B2 NiMn [Pm-3m], +3% uniaxial strain along [001] by rMS-RPBEl -> D(E) averaged from about 0.2 eV below to about 0.2 eV above EF 0.477 states/eV per atom, Fermi-surface average of vF 4.590 10⁵ m/s, electron spin polarization in an energy window around EF -27.50 %, largest on-site spin moment 3.745 Bohr magnetons, E_strained − E_unstrained -2.613 meV atom⁻¹, uniaxial tensile stress (negative in compression) -0.984 GPa
B2 PtAl [Pm-3m] by LDA -> formation enthalpy -0.96 eV per atom [experiment: PtAl (P213): formation enthalpy = -47.95 kcal/mol (298 K)]
Ti-Nb-W-Al compound TiNb₅W₂Al₄ [I4mm, #107], shear strain of +1.2% between the [110] and [001] directions by GGA-PBEsol -> D(E) averaged from about 0.4 eV below to about 0.4 eV above EF 0.752 states/eV per atom, E_strained − E_unstrained 0.519 meV atom⁻¹, σ_shear 0.853 GPa
lithium silver zinc bromide (LiAgZnBr₄) [I4̄, #82] by LDA -> mh* (harmonic average over directions) 0.774 m₀, Ag₂ZnBr₄–Li₂ZnBr₄ mixing energy (I4̄ endmembers as reference) 0.433 meV atom⁻¹